Nb4Rh4As3P (Pm) by DFT (PBEsol) => mean atomic volume 15 Å3/atom
Cs2GeSeTe (P21/m, no. 11) by DFT (PBEsol) => mean atomic volume 42 Å3/atom
BaSrBi (P4/nmm, no. 129) by r²SCAN+rVV10 => mean atomic volume 42 Å3/atom
Ti3VMo4Pd4 (I4mm, no. 107) by SevenNet-0 (machine-learned potential) => mean atomic volume 15 Å3/atom
CaPdTeO6 (P312, no. 149) by r2SCAN meta-GGA => mean atomic volume 13 Å3/atom
Ag2BrI (P63mc, no. 186) by rev-vdW-DF2 => mean atomic volume 30 Å3/atom
RbKAgP (P21/m, no. 11) by r2SCAN meta-GGA => mean atomic volume 30 Å3/atom
MgAgCu2 (I-4m2, no. 119) by r2SCAN meta-GGA => mean atomic volume 14 Å3/atom
TaTiNb5V5 (P2/m, no. 10) by PET-OMAD-S (machine-learned potential) => mean atomic volume 16 Å3/atom
Ni9PbGe2 (P-3m1, no. 164) by PET-OMat-S (machine-learned potential) => mean atomic volume 12 Å3/atom
BaSrSb2O7 (Amm2, no. 38) by DFT (PBEsol) => mean atomic volume 15 Å3/atom
Zr2Nb3Fe (R-3m, no. 166) by MACE-MPA-0 (machine-learned potential) (remark: doubtful: it relaxed to a cell whose proportions differ from the given one's by over 8%) => mean atomic volume 19 Å3/atom
SrAu6Ge (R-3m, no. 166) by PET-OMat-S (machine-learned potential) => mean atomic volume 23 Å3/atom
FrK2AgAu2Bi2 (C2/m, no. 12) by DFT (PBEsol) => mean atomic volume 32 Å3/atom
BaCu2In (R-3m, no. 166) by r2SCAN meta-GGA => mean atomic volume 25 Å3/atom
Sb2CrS6 (C2/m, no. 12) by r²SCAN+rVV10 => mean atomic volume 22 Å3/atom